Calculated properties

| Crystal | Space group | System | Functional | Remark | Result | expt. |
|---|---|---|---|---|---|---|
| tetragonal Fe2CoPd | P4/mmm, tetragonal | - | PBE | - | lowest zone-center optical phonon frequency (negative if imaginary) 111.9 1/cm | - |
| orthorhombic WMoSe2Te2 | Pmn2_1, orthorhombic | nanosheet, 3 ML | r²SCAN+D3(BJ) | - | average nearest-neighbor distance 2.614 Å; thickness between the outermost atoms 17.50 Å; mean interlayer distance 6.790 Å | - |
| hexagonal magnesium sulfide | P6_3mc, hexagonal | neutral interstitial Mg (Mg_{i}), 64-atom cell, S-rich growth conditions | r²SCAN+D3(BJ)-ATM | doubtful: it includes the strain energy of another functional's geometry | formation energy E_f 7.09 eV | - |
| Y2PtPdBi2 | R3m | - | PET-MAD-S 1.6 (machine-learned potential) | - | E_f -1.13 eV atom⁻¹ | - |
| rhombohedral silver chloride | R-3m, rhombohedral | (111) biaxial strain, ε_∥ = +2.4% | r²SCAN | - | calculated largest spacing between adjacent energy levels near the Fermi level 1.366 eV; calculated energy gap between occupied and unoccupied states 1.366 eV | unstrained AgCl (Fm-3m): band gap = 3.25 eV (0 K, indirect) |
| ferroelectric lithium tantalate (11-20) | - | 10.3 Å thin film | vdW-DF-C09 | - | electron affinity χ 3.42 eV | - |
| monoclinic SnGeS2Se2 | C2/m, monoclinic | nanosheet, 1L nanosheet | rev-vdW-DF2 | - | ionization energy 6.01 eV | - |
| tetragonal TiVCN (1 1 0) | P4/mmm, tetragonal | 10.4 Å thin film | r²SCAN | - | surface energy per unit area 1.47 J m-2 | - |
| tetragonal Ba2TiNbO6 | P4/mmm, tetragonal | - | r²SCAN | - | density of electronic states g(E) within roughly 0.4 eV on either side of the Fermi level 0.218 states/eV per atom | - |
| trigonal ordered MgS0.5Se0.5 (11-20) | P3m1, trigonal | 8.3 Å thin film | PBE+D3(BJ) | - | calculated band gap 2.94 eV | - |
| Al3GaAs4 | P-43m | - | MACE-MPA-0 (machine-learned potential) | - | Voigt–Reuss–Hill shear modulus 34.65 GPa; polycrystalline Young's modulus (Hill) 90.77 GPa; mixing energy relative to GaAs and AlAs in the F-43m structure -1.956 meV per atom; VRH Poisson's ratio 0.310; theoretical Vickers hardness (H_v, empirical model) 5.233 GPa; longitudinal wave velocity of the polycrystalline aggregate 5.619 km s⁻¹ | - |
| orthorhombic TiCoSi (1 0 0) | Pnma, orthorhombic | 12.1 Å thin film | PET-OMat-S (machine-learned potential) | - | surface energy per unit area 2.55 J m-2 | - |
| monoclinic CaSc2Te2Se2 | P2/m, monoclinic | - | PBEsol | doubtful | conduction-band effective mass 0.36 m_e | - |
| 2H-lead iodide | P-3m1, trigonal | nanosheet, 3 ML | r²SCAN+D3(BJ) | - | cleavage energy 0.17 J m-2 | - |
| hexagonal TaWSe2Te2 | P-6m2, hexagonal | - | rev-vdW-DF2 | - | a 3.487 Å; unit-cell parameter c 13.47 Å | - |
| monoclinic In3GaSe3S | Pm, monoclinic | nanosheet, 1L nanosheet | LDA | doubtful: it includes the strain energy of another functional's geometry | E_f -0.50 eV atom⁻¹ | - |
| bcc niobium | - | - | r²SCAN+SOC | - | density of electronic states g(E) within roughly 0.2 eV on either side of the Fermi level 1.449 states/eV per atom; mean Fermi velocity ⟨v_F⟩ 5.825 10⁵ m/s | - |
| molybdenite (molybdenum disulfide) | P6_3/mmc, hexagonal | neutral S-on-Mo antisite (SMo), 24-atom cell, S-rich growth conditions | PET-OMat-S (machine-learned potential) | doubtful: it includes the strain energy of another functional's geometry | formation energy E_f 3.48 eV | - |
| rutile SnO2 | P42/mnm | (110) surface, 6.8 Å film | PBEsol | - | surface energy per unit area 1.03 J m-2 | - |
| bismuth-I | - | substitutional Pb (PbBi), dopant: Pb, 3.12% | PBEsol | doubtful | density of electronic states g(E) within roughly 0.4 eV on either side of the Fermi level 0.289 states/eV per atom | - |
| trigonal TiMoN2 (11-20) | P-3m1, trigonal | 9.9 Å thin film | LDA | - | calculated band gap 0.00 eV | - |
| tetragonal LaNi2Ge2 (1 0 0) | I4/mmm, tetragonal | 4.2 Å thin film | AM05 | - | surface energy per unit area 1.51 J m-2 | - |
| InBP2 | P3m1 | - | PET-OMat-S (machine-learned potential) | without LO-TO splitting | top zone-centre optical mode 679 1/cm | - |
| TiPtSi | Pnma | (001) surface, 14.7 Å film | LDA | doubtful: it includes the strain energy of another functional's geometry | surface energy per unit area 2.84 J m-2 | - |
| α-cristobalite silica (0 0 1) | - | 8.9 Å thin film | HSE06 | - | calculated band gap 5.32 eV | bulk SiO2 (quartz, P3121): band gap = 9.0 eV (approximate) |
| antimony | - | film with its surfaces parallel to the (0001) planes, ≈11 Å thick, Sb → Bi substitution at the outermost Sb sites | PBEsol | doubtful | workfunction 4.03 eV | - |
| hexagonal nickel antimonide | - | neutral Sb vacancy (VSb), 48-atom simulation cell | PBE | - | average displacement of first-nearest-neighbor atoms away from the defect site 0.049 Å; greatest distance moved by any host atom 0.105 Å | - |
| PtCu2 | I4/mmm | (100) surface, 4.1 Å film | PBEsol | doubtful: the cell's symmetry or starting geometry may have kept it from a lower structure | surface energy per unit area 2.13 J m-2 | - |
| monoclinic ordered Sn0.5Ge0.5Se | P2_1/m, monoclinic | nanosheet, 2 ML | rev-vdW-DF2 | doubtful | cleavage energy 0.43 J m-2 | - |
| tetragonal AgCuIn4 (1 0 0) | I422, tetragonal | 10.2 Å thin film | PBE | - | calculated band gap 0.00 eV | - |
| tetragonal Sr2HfSnO6 | I4/m, tetragonal | - | LDA | doubtful | conduction-band effective mass 0.49 m_e | - |
| NbSiC2 | P3m1 | N substituting for C (site 1 of 6), 1 in 18 | PBE | doubtful: the average over energy may be far from the value at the Fermi level itself, and can even change the other way | density of electronic states g(E) within roughly 0.4 eV on either side of the Fermi level 0.327 states/eV per atom | - |